Within PET-OMAD-S (machine-learned potential), trigonal SnSi2 (No. 164) is found to have an E_f of 0.16 eV atom⁻¹.
Within GFN1-xTB (tight binding), GeSi4 (R-3m) (+1.5% uniaxial strain along [1-100]) is found to have an average volume per atom of 22.6 Å³/atom.
Within PBEsol, a freestanding sheet of WMoSeS2Te (uniaxial strain of -0.8% parallel to the shortest primitive vector) is found to have an a of 3.238 Å, a b-axis lattice constant of 5.640 Å, a mean nearest-neighbor separation of 2.467 Å, a separation of the outermost nuclei along the surface normal of 3.445 Å, a d_min(S–first shell) of 2.394 Å and a distance from sulfur to the furthest atom in its first coordination sphere of 2.420 Å.
Ba2ZrSnO6 (P4/mmm) (on the lattice of Pb2ZrSnO6) was studied in PBE, where its mean nearest-neighbor separation equals 2.244 Å and its average distance from the Ba site to its 12 nearest neighbors equals 2.938 Å.
Within PBE, zinc blende iron mononitride (remark: doubtful) is found to have a density of electronic states g(E) within roughly 0.4 eV on either side of the Fermi level of 0.678 states/eV per atom.
Within PBEsol, monoclinic W2MoGe2Si4 (No. 8) is found to have a density of electronic states g(E) within roughly 0.2 eV on either side of the Fermi level of 0.132 states/eV per atom.
Within PW91, hexagonal LaRhIn (No. 189) is found to have a density of electronic states g(E) within roughly 0.2 eV on either side of the Fermi level of 0.790 states/eV per atom.
orthorhombic Fe2PtNi (No. 47) was studied in PBEsol, where its D_calc equals 12.47 g/cm³, its mean nearest-neighbor separation equals 2.481 Å, its a equals 2.613 Å, its b-axis lattice constant equals 3.614 Å, its lattice parameter c equals 5.151 Å and its average distance from the Ni site to its 12 nearest neighbors equals 2.554 Å.